r2SCAN+rVV10 predicts that Ru2Pd3Sb5 (space group P-1) has a formation energy of -0.34 eV per atom.